DFT results

With r2SCAN+rVV10, we obtain for a V_O defect in the vicinity of the interface between a-Al2O3 and the (001) surface of SnO (7.6 Å into the SnO from interface 2, site bonded to 4 Sn) (remark: one site in one model; one charge is only metastable; the same calculation in HSE06 missed its lab check) a trap energy ET − EV for the +1/0 transition, with respect to the SnO valence band of -0.23 eV.